Computed values

r2SCAN+U+rVV10 run on Rb3CuBr5 [No. 97] finished: Cu–Br nearest-neighbor distance = 2.38 Å, Rb–Br nearest-neighbor distance = 3.39 Å